DFT results

With HSE06, we obtain for fergusonite lutetium tantalate (space group C2/c) a calculated widest gap near the Fermi level of 5.653 eV and a calculated gap between filled and empty levels of 5.653 eV.

With sX-LDA, we obtain for Bi<sub>2</sub>Ge<sub>3</sub>O<sub>9</sub> (space group P6<sub>3</sub>/m) a calculated widest gap near the Fermi level of 4.405 eV and a calculated gap between filled and empty levels of 4.405 eV.